Calculated properties

unsupported (100) nanosheet comprising 6 cationic layers of m-Hf0.5Zr0.5O2 (P21/c), Hf and Zr in alternate planes, with 1 × (O replaced by 2 F) on each face per 27 Å² cell; r2SCAN+rVV10 (remark: not checked against measurements); absolute vacuum-level difference between the two surfaces 0.01 eV